Simulation summary

According to WC, ordered K0.8Na0.2Cl in R-3m has a formation energy per atom of -2.1 eV atom⁻¹. At the LDA level, CsTlTiF6 in P3m1 shows a formation energy per atom of -3.2 eV atom⁻¹. At the PBE level, Hf2ZrTi4N7 in I4mm (remark: doubtful: it includes the strain energy of another functional's geometry) shows a formation energy per atom of -1.9 eV atom⁻¹. At the PBEsol level, Bi substituting for Sn in Sc2ZnSnO6 in R3 (1 in 4) shows an a-axis lattice constant of 5.337 Å, a lattice constant c of 14.30 Å, an avg. dopant–NN distance (6 neighbors) of 2.247 Å and a per-atom volume change ΔV/V0 of 1.590 %. Experimentally, Cu (phase not stated) has a work function of 4.65 eV (clean surface in vacuum). According to PBEsol, the (11-20) surface of hcp Cu in P63/mmc (5.1 Å film) has a vacuum work function of 4.2 eV. At the r2SCAN level, Zr4CN3 in P2/m shows an average volume per atom of 12 Å³ per atom. At the LDA level, the ordered Hf0.5Zr0.5C (110) surface in P4/mmm (7.0 Å thin film) shows a vacuum work function of 4.2 eV. At the r2SCAN level, neutral V_As (3-fold site) in a sheet of As2Se3 (simulation box of 30 atoms) (remark: doubtful) shows a vacuum work function of 5.3 eV. According to LAK, the GaAl2Sb3 (100) surface in Imm2 (8.7 Å thin film) (remark: doubtful: it includes the strain energy of another functional's geometry) has a surface energy γ of 0.6 J/m2. According to PBE+D3, ordered InTe0.5Se0.5 in R3m has a formation energy per atom of -0.4 eV atom⁻¹. At the rev-vdW-DF2 level, the ordered In0.5Ga0.5S (100) surface in Pmn2_1 (3.8 Å thin film) (remark: doubtful: it includes the strain energy of another functional's geometry) shows a surface energy γ of 0.4 J/m2. According to r2SCAN, the (100) surface of CaRuO3 in Pnma (11.1 Å film) has a net magnetic moment μ of 0.4 μB per atom.